{"formula": "rutile TiO2", "sg": "P42/mnm, tetragonal", "case": "vacancy on the oxygen sublattice (V_O), charge 0, spin 1, about C1 symmetry, nucleus: Ti with 6 O at 1.98 to 2.05 Å, 5.45 Å from the atom with the most spin", "xc": "r²SCAN on HSE06 geometries", "remark": "hardly checked against measurements for such a metal; the orbital term is left out, and may be large; in a test radical the isotropic part was over 25% off the all-electron value", "titanium-47 axial hyperfine parameter b, defined by A∥ = a + 2b [MHz]": 4.22}